Computed values

At the MACE-MPA-0 (machine-learned potential) level, cubic ZnIrHfY (F-43m) shows an enthalpy of formation of -0.51 eV per atom.
According to PET-OMAD-S (machine-learned potential), monoclinic NbTaAs2P2 (Cm) has an enthalpy of formation of -0.65 eV per atom.
According to PET-OMat-S (machine-learned potential), hexagonal CuNiBaSi (P-6m2) has an enthalpy of formation of -0.33 eV per atom.
At the PET-OMat-S (machine-learned potential) level, orthorhombic SnSiGe2 (Pmn2_1) shows an enthalpy of formation of 0.07 eV per atom.
According to PET-OMAD-S+D3(BJ) (machine-learned potential), trigonal LuLa3S6 (P3m1) (remark: doubtful: it relaxed to a cell whose proportions differ from the given one's by over 8%) has an enthalpy of formation of -2.02 eV per atom.
According to PBEsol, tetragonal AlGa2In3P6 (P-4m2) has an enthalpy of formation of -0.32 eV per atom.
At the r²SCAN level, LaZn2GaGe (Imm2) shows an enthalpy of formation of -0.53 eV per atom.
At the AM05 level, orthorhombic PtTi2Si2 (Immm) shows an enthalpy of formation of -0.92 eV per atom.